Calculations on dissociative ionization of gaseous Pt(C2H4)(CO)3 by electron impact to give Pt(CO)3 + C2H4⁺ + 2 e⁻ with PBE0-D3(BJ)//ωB97X-D3(BJ) (remark: not checked against measurements) yield a thermochemical threshold energy at 0 K of 10.62 eV. With r²SCAN, we obtain for a nearest-neighbor N_O–V_In pair in IGZO in P2/m (with its cations ordered, in its lowest form at each charge) (remark: not checked against measurements) a relaxation volume (charge +1, Fermi level at the valence band top) of 5.4 Å³ and a relaxation volume (charge +1, Fermi level at the conduction band bottom) of 8.6 Å³. With PBEsol + a wind-force scattering model, we obtain for the exchange of a host Al atom with a neighboring Al vacancy in rhodium aluminide in Pm-3m (2.98 Å jump with fractional vector 1, 0, 0) (remark: the same calculation in r2SCAN missed its lab check; the calculated sign isn't robust; its sign is often wrong in transition metals) an electron-wind coefficient K, the wind's effective charge times the resistivity (negative if pushed along the electron flow) (current along the jump) of -3 μΩ cm. Calculations on decomposition of adsorbed CH3NC to adsorbed CH3N and adsorbed atomic carbon on Al-terminated RuAl(100) with harmonic transition-state theory on r2SCAN+rVV10//rev-vdW-DF2 (remark: the same calculation in rev-vdW-DF2 missed its lab check on barriers) yield a log10 of the forward rate constant in s⁻¹ (200 °C) of -0.3, a log10 of the forward rate constant in s⁻¹ (300 °C) of 2.1, a log10 of the forward rate constant in s⁻¹ (400 °C) of 3.8 and a log10 of the backward rate constant in s⁻¹ (300 °C, per site at unit coverages) of 5.6. Calculations on thermal ALD of Ir on Ir(111) using Ir(C2H4)2(acac) and N2H4 (doses: 10 Pa for 2 s then 100 Pa for 10 s, with 5 s purges, acac: acetylacetonate) with a mean-field microkinetic model on rev-vdW-DF2 (worse than guessing on published processes) (remark: this model missed its lab check; the model has no sink for the precursor's carbon, so any that stays limits growth; no sign that the precursor is stable; the precursor may go on decomposing, so the real window may end far lower; the film may be impure) yield a highest temperature of the ALD window (scanned from 50 to 400 °C) of 400 °C. With LDA, we obtain for wurtzite Al0.67Sc0.33N with Zn on 8.33% of the cation sites and Si on 8.33% of the cation sites (stress-free, one quasi-random Al24Sc16Si4Zn4N48 cell, single domain) (remark: not checked against measurements) an elastic constant C11 of 299 GPa, an elastic constant C12 of 154 GPa, an elastic constant C13 of 139 GPa, an elastic constant C33 of 185 GPa and an elastic constant C44 of 92 GPa. Calculations on gaseous CHF2OCH3 (name: difluoromethyl methyl ether) with ωB97M-V//ωB97X-D3(BJ) yield a change in the cation's energy on relaxing from the neutral's geometry of -0.65 eV. Calculations on rutile-type TiO2 with 1 Zr substituted for Ti per 8 formula units ((110) film at 0% biaxial strain, space group C2/m) with LDA (remark: not checked against measurements; for one orientation of the dopants) yield a strain energy relative to the stress-free cell of 0.0 meV per formula unit and a mean in-plane stress (positive if tensile) of 0.0 GPa. With DD-PBE0, we obtain for H_i defect in amorphous In-Ga oxide, cation ratio In:Ga = 3:1 (remark: a learned potential made the glass; not checked against measurements; some of its traps are shallow in r2SCAN, and may ionise in a larger cell) a standard deviation over sites of the energy as a hydroxyl beside two trapped electrons less that as a hydride (charge -1) of 0.65 eV. With ωB97M-V without VV10//ωB97X-D3(BJ), we obtain for gaseous AlMe2F (name: fluorodimethylaluminium) (remark: not checked against measurements) a mean static electronic polarizability of 7.52 Å³. With LDA, we obtain for rutile TiO2 with 2 Ti replaced by Al and 1 oxygen vacancy in a supercell of 8 formula units (lowest arrangement found, (101) film strained 50% of the way to the lattice of MoO2, space group P1) (remark: not checked against measurements) a strain energy relative to the stress-free cell of 37.0 meV per formula unit, a mean in-plane stress (positive if tensile) of 7.4 GPa, a strain imposed on the film's plane through the basal lattice constant (positive if tensile) of 3.45 % and a strain imposed on the film's plane through lattice constant c (positive if tensile) of -2.89 %. With LAK on r2SCAN geometries, we obtain for an O atom (bonded to 3 In and 1 Ga; 3.46 Å from the defect) at an O vacancy holding two H (charge +2; as one H on metal and a hydroxyl; the missing O was bonded to 3 In; nearest metals In at 1.8 Å, In at 2.5 Å, In at 2.7 Å, Zn at 3.3 Å and In at 3.5 Å) in a-InGaZnO (In:Ga:Zn = 3:1:1) (remark: such values missed their lab check; a learned potential made the glass) a quadrupole coupling C_Q of ¹⁷O of -2.40 MHz. Calculations on P on Zn's site in ZnTe in F-43m with DD-RSH-CAM yield a highest stable charge of 1 e and a lowest stable charge of -3 e. With rev-vdW-DF2, we obtain for solid Ti(C5Me5)(C5H12NO)(Me)2 (C5H12NO has SMILES CN([O-])C(C)(C)C) (molecular crystal, space group P21/c, 4 formula units per primitive cell) a mean Ti-O bond length of 1.912 Å, a mean Ti-C bond length of 2.339 Å, a mean Ti-N bond length of 2.207 Å, a shortest intermolecular C-H contact of 2.64 Å, a shortest intermolecular H-H contact of 2.25 Å and a shortest intermolecular O-H contact of 2.58 Å. With DD-RSH-CAM, we obtain for the point defect Ni_Al in ordered In0.125Al0.875N in Cm (an ordered alloy, on the 2a site with 4 N neighbours at a mean 1.91 Å) a distance from the Ni atom to its nearest neighbour, N (charge +1) of 1.93 Å, a displacement of the Ni atom from the lattice site (charge +1) of 0.05 Å, a distance from the Ni atom to its nearest neighbour, N (charge 0) of 1.92 Å, a displacement of the Ni atom from the lattice site (charge 0) of 0.00 Å, a distance from the Ni atom to its nearest neighbour, N (charge -1) of 2.04 Å and a displacement of the Ni atom from the lattice site (charge -1) of 0.04 Å. With r2SCAN+rVV10//rev-vdW-DF2, we obtain for Si3H8* → SiH3SiH2* + SiH3* on Si-terminated CoSi2(111) (remark: not checked against measurements; an adsorbed state has a lower form, perhaps behind a barrier; a bond is so stretched that an adsorbate may be little more than its pieces) a reaction energy (each species adsorbed separately) of -2.43 eV.